We ran DFT-r2SCAN on BaHfAl (Pmmm) and found that its mass density is 5.49 g/cc, its energy relative to competing phases is 76 meV atom⁻¹, its cohesive energy is 4.24 eV per atom and its electronic density of states at the Fermi level N(E$_F$) is 0.56 per eV per atom.